First-principles data

With HSE06, we obtain for the B jump along Si³⁺–O–Ga_Si (Ga replacing Si⁴⁺) at a rough SiO$_2$/Si(001) interface (across, no. 28, θ(Si–O–Si) = 163°, strain ε = +4.4%) an energy difference for the hop (final minus initial) of -0.0347 eV and a migration barrier E$_m$ of 1.57 eV.
Calculations on the O→Si⁴⁺→O hopping pathway for O in a-SiO$_2$ at ε = +3.0% (structure G, site 57, θ(Si–O–Si) = 130°, 131°) with PET-MAD (a learned potential) yield an energy difference for the hop (final minus initial) of -0.225 eV and a migration barrier E$_m$ of 1.57 eV.
With HSE06 (CP2K, on a learned potential's structure), we obtain for Ge hopping along Si¹⁺-O-C(for Si²⁺) at a Si(110)/SiO2 interface, model A (across 10: Si-O-Si 139°) an energy difference for the hop (final minus initial) of -1.46 eV and a migration barrier E$_m$ of 1.49 eV.
With r²SCAN (VASP, on a learned potential's structure), we obtain for O migration along NH–Si⁴⁺–CH$_2$ (NH and CH$_2$ each substituting for O) at the Si(001)/SiO$_2$ interface (model B, around site 23, Si–O–Si angles 151° and 169°) an energy difference for the hop (final minus initial) of -2.13 eV and a migration barrier E$_m$ of 1.46 eV.